First-principles data

1. zinc-blende AlN: PBEsol Voigt–Reuss–Hill shear modulus 119.7 GPa, Young's modulus (Voigt–Reuss–Hill average) 299.9 GPa, single-crystal elastic constant C11 288.5 GPa, single-crystal elastic constant C12 159.0 GPa, single-crystal elastic constant C44 180.5 GPa, ν (Hill average) 0.253 [experiment: AlN (P63mc): shear modulus 130 GPa, Young's modulus 308 GPa (ceramic, 298 K, dense); AlN (hexagonal, P63mc): Poisson's ratio 0.25 (ceramic)]
2. CdHgSSe (P3m1), Sb substituting for Se, 1 in 9: LDA ΔE_sub 1.88 eV
3. GeMg₄N₈SiSn₂ (P1, no. 1): HSEsol calculated E_gap 3.05 eV
4. AlN₃Sc₂ (101̄0) (P3̄m1, no. 164), 8.1 Å film: LDA ionization energy 4.05 eV